Calculated properties

[DFT (PBE)] Hf3Nb5C2N6 [Amm2], -1% biaxial strain in the (001) plane: density of states within about 0.4 eV of the Fermi energy = 0.344 states/eV per atom, E_strained − E_unstrained = 3.939 meV per atom, average in-plane stress (tensile positive) = -5.590 GPa
[DFT (PBE)] Co₃PdB₂ (cobalt palladium boride) [Fmm2], AFM, alternating (100) planes: density of states within about 0.4 eV of the Fermi energy = 1.200 states/eV per atom, largest atomic spin magnetic moment = 0.823 μB
[DFT (PBEsol)] CuNi2O3 [C2/m]: density of states within about 0.4 eV of the Fermi energy = 0.460 states/eV per atom, spin polarization around the Fermi energy = -9.88 %, largest atomic spin magnetic moment = 1.211 μB
[DFT (PBEsol)] intermetallic Mg₂LaPt₉ [R3̄m]: density of states within about 0.4 eV of the Fermi energy = 0.636 states/eV per atom
[optB88-vdW] Ta₅TiC₆ (tantalum titanium carbide) [C2/m]: density of states within about 0.4 eV of the Fermi energy = 0.321 states/eV per atom
[DFT (PBEsol)] ordered Sn₀.₂₅Si₀.₇₅ [Cm], fixed GeSi₃ cell: density of states within about 0.4 eV of the Fermi energy = 0.183 states/eV per atom
[rVV10] SnCdSSe [Pmc21], on the lattice of SnGeSSe: density of states within about 0.4 eV of the Fermi energy = 0.178 states/eV per atom, highest Γ-point phonon frequency of the simulation cell = 251.3 cm^-1
[optB88-vdW] TiMo2NbS8 [P3m1], -3% uniaxial strain along [1-100], other dimensions held: density of states within about 0.4 eV of the Fermi energy = 0.276 states/eV per atom, E_strained − E_unstrained = 10.15 meV per atom, uniaxial normal stress (compression negative) = -5.978 GPa
[DFT (PBEsol)] Cr₂AgTe₄ (chromium silver telluride) [Fd3̄m], (001) biaxial strain, ε∥ = +1%, ε⊥ = 0: density of states within about 0.4 eV of the Fermi energy = 0.333 states/eV per atom, spin polarization around the Fermi energy = 37.32 %, largest atomic spin magnetic moment = 2.921 μB, E_strained − E_unstrained = 2.029 meV per atom, average in-plane stress (tensile positive) = 1.275 GPa
[DFT (PBE)] Co₂NiSi₆ (cobalt nickel silicide) [Cmmm]: density of states within about 0.4 eV of the Fermi energy = 0.268 states/eV per atom, configurational energy (I4/mmm ordering taken as zero) = -2.951 meV per atom
[DFT (PBE)] In₆NP₃Sb₂ [P3m1], uniaxial [11̄00] strain of -1.6% (remark: doubtful: the k-mesh, or the interpolation on it, may be too coarse): density of states within about 0.4 eV of the Fermi energy = 0.099 states/eV per atom
[DFT (PBE)] CrFeCo₂P₂ (chromium iron cobalt phosphide) [P6̄2m]: density of states within about 0.4 eV of the Fermi energy = 0.858 states/eV per atom, spin polarization around the Fermi energy = -15.82 %, largest atomic spin magnetic moment = 1.908 μB
[PBE+D3(BJ)] SbBr₄ [Cmmm] (remark: doubtful): density of states within about 0.4 eV of the Fermi energy = 0.247 states/eV per atom
[rVV10] HfSiCSn [P3m1]: density of states within about 0.4 eV of the Fermi energy = 0.520 states/eV per atom
[DFT (PBE)] Ba₂LaAg₃O₆ (barium lanthanum silver oxide) [P4/mmm] (remark: doubtful): density of states within about 0.4 eV of the Fermi energy = 0.141 states/eV per atom
[DFT (PBEsol)] ordered SnS₀.₂₅Se₀.₂₅Te₁.₅ [Pm] (remark: doubtful: the cells may differ in a second way, such as a distortion that only some of them made, so their differences needn't come from the stated change): density of states within about 0.4 eV of the Fermi energy = 0.407 states/eV per atom